Na6ZnSb2 [C2/m] / r2SCAN meta-GGA / mean distance between the Sb site and its first-shell neighbors: 2.723 Å
SbNbO4 [P21/c] / r2SCAN meta-GGA / mean distance between the Sb site and its first-shell neighbors: 2.443 Å